Calculated properties

[HSE06 hybrid DFT] iron substituting for gallium together with added hydrogen near the amorphous SiO2/amorphous InGaZnO4 interface, 2.6 Å into the a-InGaZnO4 from interface 1 (remark: one site in one model; shallow levels aren't counted; includes a wider rearrangement of the stack): most stable defect charge state with the Fermi energy at the amorphous InGaZnO4 valence-band edge = 3 e, q at E_F = E_CBM of amorphous InGaZnO4 = 1 e